| Crystal | Case | Method | Remark | Rh height above the topmost atoms of the clean surface [Å] | off-site displacement of Rh [Å] | Rh–Si nearest-neighbour distance [Å] | Partial charge on Rh from Bader analysis [e] | Largest atomic displacement in the host lattice [Å] |
|---|---|---|---|---|---|---|---|---|
| C54-TiSi2(111) slab with one Rh atom substituted at the Ti site 1.0 Å below its Si-terminated surface | axis convention a < b < c | rev-vdW-DF2 | the clean surface is partly reconstructed | -1.22 | 0.26 | 2.41 | -0.96 | 0.22 |